Simulation summary

DFT (r2SCAN) predicts that CdZn2Te3 [P63mc, #186] has a heat of formation of -0.54 eV atom⁻¹.